Calculated properties

compound	space group	system	theory	azimuthally averaged tensile surface stress [N/m]
Ga2Ru	Fddd, no. 70	(111) slab, Ga-terminated, with Ga and Ru beneath	r2SCAN meta-GGA	3.2
L10 IrMn	-	(100) slab, terminated by a half layer of Mn, with Ir beneath	r2SCAN meta-GGA	1.6
UPb2TeO8	P2_1/c, no. 14	(010) slab, O-terminated, with Pb beneath	r2SCAN meta-GGA	-0.3
Li7Sn2	Cmmm	(010) surface, ending in Sn over Li	r2SCAN meta-GGA	-0.4
Ti4GeSi3	P21/m	(100) surface, ending in Ti2Si2 over GeSi	r2SCAN meta-GGA	1.3
Chevrel phase Mo6InS8	-	(11-20) slab, S-terminated, with S beneath	r2SCAN meta-GGA	0.7
D019 GaFe3	-	(10-11) slab, terminated by 2 Fe, with FeGa beneath	r2SCAN meta-GGA	0.7
ZnAu3Mg2	P4/mmm, no. 123	(110) slab, ZnAu3Mg2-terminated, with ZnAu3Mg2 beneath	r2SCAN meta-GGA	2.0